compound, symmetry, system, functional, result
TaW2Mo2, R-3m, -, PET-OMat-S (machine-learned potential), softest optical mode frequency at q = 0 (negative if unstable) 160.5 cm-1
KYSiS₄, P2₁, "Hf(Y) center, 1 of 4 replaced", DFT (PBEsol), ΔE_sub 2.53 eV
CuIrS₂, R-3m, "(11-20) facet, 14.3 Å slab", rev-vdW-DF2, electron affinity (EA) 5.14 eV
AgCrTiS4, P2/m, "Cd substituting for Ag (site 1 of 2), 1 in 4", HSE03, calculated largest E_g near the Fermi energy 0.253 eV; calculated highest occupied to lowest unoccupied eigenvalue gap 0.000 eV; M_tot per cell 13 μB; largest single-site spin moment (m_max) 2.937 μB